## lanthanum palladium copper arsenide La₂Pd₄CuAs₃ (space group P4̄m2, no. 115)
DFT (r2SCAN) results
free-carrier plasma frequency: 3.47 eV
v_F,rms: 5.01 ×10⁵ m/s
ρ_0 × λ: 21.2 ×10⁻¹⁶ Ω m²
lowest free-carrier plasma energy: 1.97 eV
largest principal value of ω_p: 4.01 eV
figure of merit ρλ along the optimal transport axis: 15.9 ×10⁻¹⁶ Ω m²